With PBEsol, we obtain for the (1 1 0) XA-type Fe2CoSi surface (3.9 Å thin film) a density of states within about 0.2 eV of the Fermi level of 0.989 states/eV per atom, a spin polarisation near the Fermi level of -37.06 % and a largest spin moment on one atom of 2.722 μB.
With MACE-MPA-0 (machine-learned potential), we obtain for the (010) surface of TiSiO4 in P21/c (8.8 Å film) a surface energy of 0.76 J/m².
Calculations on a (110) film of MnRhTe (about 11 Å thick (on the ordered crystal's own axes), with Cd for the outermost Mn) with optB88-vdW yield a density of states within about 0.2 eV of the Fermi level of 0.522 states/eV per atom, a spin polarisation near the Fermi level of 57.94 % and a largest spin moment on one atom of 3.642 μB.
Calculations on the (010) surface of Cs2LiSb in Cmcm (21.8 Å film) with rev-vdW-DF2 (remark: doubtful: it includes the strain energy of another functional's geometry) yield a surface energy of 0.47 J/m².
With r²SCAN+D3(BJ), we obtain for the (0 1 0) LaAuS2 surface in C2/m, no. 12 (11.5 Å thin film) an ionization potential of 5.14 eV.
Calculations on Co on the Ti site (CoTi) (12-fold site) in Ti5Te4 in I4/m, no. 87 (10% Co doping) with r2SCAN (remark: doubtful: the cells may differ in a second way, such as a distortion that only some of them made, so their differences needn't come from the stated change) yield a spin polarisation near the Fermi level of -1.93 %, a net spin moment of the cell of 1.866 μB and a largest spin moment on one atom of 1.804 μB.
With PET-OMat-S+D3(BJ) (machine-learned potential), we obtain for a neutral In-on-P antisite defect (InP) (site 2 of 3) in ordered InP0.5Sb0.5 in P3m1, no. 156 (pure-element reservoirs, 36-atom supercell) a formation energy of 1.56 eV.
With HSE06, we obtain for GeO in Pca21 a calculated band gap of 2.71 eV.